Simulation summary

Cs2KMoBr3Cl3 [Fmm2] was studied in revTPSS (remark: doubtful: it includes the strain energy of another functional's geometry), where its energy of mixing from Cs2KMoBr6 and Cs2KMoCl6 in the Fm-3m structure equals 73.24 meV/atom.